Calculated properties

We ran PBEsol on KPbTa2O6 (Fm-3m) (remark: without LO-TO splitting) and found that its highest optical phonon frequency at Γ is 839 cm⁻¹.
We ran SG4 on Mg2TiAl (No. 123) (remark: without LO-TO splitting) and found that its highest optical phonon frequency at Γ is 327 cm⁻¹.
We ran PET-OMat-S (machine-learned potential) on CdTiPt6 (P4/mmm) (remark: without LO-TO splitting) and found that its highest optical phonon frequency at Γ is 224 cm⁻¹.
When Hf2BiAs (No. 166) is calculated with PBEsol (remark: without LO-TO splitting), the highest optical phonon frequency at Γ is 251 cm⁻¹.
We ran HSE06+D3(BJ) on C22H2F10O2Se3 (P-1) (remark: doubtful: the cell isn't fully relaxed; without LO-TO splitting) and found that its highest optical phonon frequency at Γ is 3240 cm⁻¹.
We ran PET-OMat-S (machine-learned potential) on Mg4LaGa3 (No. 123) (remark: without LO-TO splitting) and found that its highest optical phonon frequency at Γ is 261 cm⁻¹.
We ran MACE-MPA-0 (machine-learned potential) on ScInSe2O8 (No. 164) (remark: without LO-TO splitting) and found that its highest optical phonon frequency at Γ is 911 cm⁻¹.
We ran PET-OMAD-S+D3(BJ) (machine-learned potential) on C4H10Se (No. 4) (at 4 gigapascals) (remark: without LO-TO splitting) and found that its highest optical phonon frequency at Γ is 3083 cm⁻¹.
We ran r²SCAN on TaNb2VN4 (No. 25) (+2% biaxial strain parallel to (001)) (remark: without LO-TO splitting) and found that its highest optical phonon frequency at Γ is 630 cm⁻¹.
We ran MACE-MPA-0 (machine-learned potential) on Sr2LuIn3O8 (No. 166) (remark: without LO-TO splitting) and found that its highest optical phonon frequency at Γ is 551 cm⁻¹.
When YW4Cu3O12 (No. 204) is calculated with PBEsol (remark: without LO-TO splitting), the highest optical phonon frequency at Γ is 673 cm⁻¹.
When LiNbTe2 (No. 194) is calculated with PET-MAD-S 1.6 (machine-learned potential) (remark: without LO-TO splitting), the highest optical phonon frequency at Γ is 266 cm⁻¹.